| Formula | Symmetry | System | Method | Remark | Result |
|---|---|---|---|---|---|
| Au3CuAg2 | P3m1, trigonal | lattice parameters set to Ag2CuIn3 values | r2SCAN meta-GGA | - | density of states within about 0.2 eV of the Fermi level 0.303 states/eV per atom |
| MoReS2Se2 | R3m, rhombohedral | - | SG4 | doubtful: it includes the strain energy of another functional's geometry | energy of formation -0.5 eV per atom |
| Cu3Au5 | P4/mmm, tetragonal | - | GGA-PBEsol | - | density of states within about 0.2 eV of the Fermi level 0.278 states/eV per atom; shear modulus (Hill average) 35.97 GPa; Young's modulus (Hill average) 100.9 GPa; elastic constant C11 223.5 GPa; elastic constant C12 141.8 GPa; elastic constant C13 160.1 GPa |
| Ni2Co4Fe | R3m, rhombohedral | - | r2SCAN meta-GGA | - | calculated band gap 0.0 eV |
| TaZr4C3N2 | R-3m, rhombohedral | - | r2SCAN meta-GGA | - | energy of formation -1.4 eV per atom |
| Ge2Sb2Se5 | Cm | - | r2SCAN meta-GGA | - | volume 27 Å³ per atom |
| Pd3Co8 | C2/m, monoclinic | - | SevenNet-0 (machine-learned potential) | - | shear modulus (Hill average) 39.14 GPa; Young's modulus (Hill average) 109.1 GPa; Poisson's ratio (Hill average) 0.394; longitudinal speed of sound in a polycrystal 4.805 km/s; transverse speed of sound in a polycrystal 2.009 km/s; elastic Debye temperature 293.0 K |
| InPd2Zr | P4/mmm, tetragonal | - | GGA-PBEsol | - | bulk modulus 127 GPa |
| Ru2ScKO6 | P4/mmm, tetragonal | - | r2SCAN meta-GGA | - | volume 12 Å³ per atom |
| LiKTeBr4Cl2 | C2, monoclinic | - | DFT-LDA | - | calculated band gap 2.5 eV |
| Sc4Pb2BaO9 | R-3m, rhombohedral | - | r2SCAN meta-GGA | - | hole mass (harmonic mean over directions) 1.673 m_e |
| ScAu5S4 | P-1, triclinic | - | r2SCAN meta-GGA | - | density 9.100 g/cm³; mean distance to the nearest neighbour 2.352 Å; lattice constant a 4.052 Å; lattice constant b 7.207 Å; lattice constant c 7.601 Å; mean distance from the Sc site to its 6 nearest neighbours 2.641 Å |